{"compound": "AlCuRbN2", "space_group": "P-4m2", "system": "(001)-plane biaxial strain: -0.5%", "method": "AM05", "theoretical energy band gap [eV]": 0.0}
{"compound": "CuIn", "space_group": "P4/mmm", "method": "PBEsol+D3(BJ)", "remark": "doubtful", "mean magnitude of the group velocity on the Fermi surface [10⁵ m/s]": 10.56}